First-principles data

With LAK, we obtain for hcp strontium (structure optimized with r2SCAN) an a-axis ρ₀λ figure of merit in the constant-mean-free-path approximation of 35.6 ×10⁻¹⁶ Ω m², a ρλ along the c axis at constant λ of 21.8 ×10⁻¹⁶ Ω m² and a ρλ (constant λ, from direction-averaged σ) of 29.4 ×10⁻¹⁶ Ω m².